DFT results

Mn2CuGe (P4/mmm), neutral Cu vacancy, 32-atom simulation cell / r2SCAN meta-GGA / density of states within about 0.4 eV of the Fermi level: 0.648 states/eV per atom / spin polarisation near the Fermi level: -33.72 % / net spin moment of the cell: 52.46 μB / largest spin moment on one atom: 3.432 μB
Mg4Pd9AuP4 (Cm), two widely spaced dopants / r2SCAN meta-GGA / density of states within about 0.4 eV of the Fermi level: 0.235 states/eV per atom
Al4Zr2C5 (R-3m) / TM / density of states within about 0.4 eV of the Fermi level: 0.169 states/eV per atom
Ba3ScZr2O9 (P-3m1), Sr substituting for Ba (site 2 of 2), 1 in 6 / r2SCAN meta-GGA / density of states within about 0.4 eV of the Fermi level: 0.621 states/eV per atom
L12 Pt3Sn (Pm-3m), substitutional Lu impurity at the Sn site, 1-in-8 replacement / r2SCAN meta-GGA / density of states within about 0.4 eV of the Fermi level: 0.357 states/eV per atom
Zr3TaS8 (R-3m), substitutional Nb impurity at the Ta site, 1-in-4 replacement / r²SCAN+D3(BJ) / density of states within about 0.4 eV of the Fermi level: 0.322 states/eV per atom
Zr2Se (P63/mmc), substitutional S impurity at the Se site, 1-in-8 replacement / r2SCAN meta-GGA / density of states within about 0.4 eV of the Fermi level: 0.566 states/eV per atom
Ba2IrO6 (Fm-3m) / r²SCAN+SOC / density of states within about 0.4 eV of the Fermi level: 0.513 states/eV per atom
D022 TaAl3 (I4/mmm), Ag substituting for Al (site 1 of 2), 1 in 27 / r2SCAN meta-GGA / density of states within about 0.4 eV of the Fermi level: 0.226 states/eV per atom
VRuPtNi (Pmmm), substitutional Ti impurity at the vanadium site, 1-in-8 replacement / HSE06 hybrid DFT / density of states within about 0.4 eV of the Fermi level: 0.617 states/eV per atom
WMo2Ge3Si3 (Cm), V substituting for Mo (next to 6 Ge and 4 Si), 1 in 6 / r2SCAN meta-GGA / density of states within about 0.4 eV of the Fermi level: 0.211 states/eV per atom
Sc3Ru2IrAl3 (P-62m), neutral Ru vacancy, 27-atom simulation cell / HISS / density of states within about 0.4 eV of the Fermi level: 0.473 states/eV per atom
Ba6RhSb2 (P31m) / r2SCAN meta-GGA / density of states within about 0.4 eV of the Fermi level: 0.788 states/eV per atom
CoIrF6 (R-3), substitutional Fe impurity at the Co site, 1-in-4 replacement / r2SCAN meta-GGA / density of states within about 0.4 eV of the Fermi level: 0.422 states/eV per atom / spin polarisation near the Fermi level: -74.11 % / net spin moment of the cell: 17 μB / largest spin moment on one atom: 4.074 μB
Mg2IrCuO6 (R3), neutral Cu vacancy, 40-atom simulation cell / mBEEF / density of states within about 0.4 eV of the Fermi level: 0.599 states/eV per atom
Hf2NbS3Te3 (P3m1), substitutional Bi impurity at the Te site (site 2 of 3), 1-in-12 replacement / r²SCAN+D3(BJ) / density of states within about 0.4 eV of the Fermi level: 0.428 states/eV per atom